First-principles data

formula	symmetry	theory	average volume per atom [Å³ per atom]
Ge$_8$SnSi	No. 8	PET-OMAD-S (machine-learned potential)	24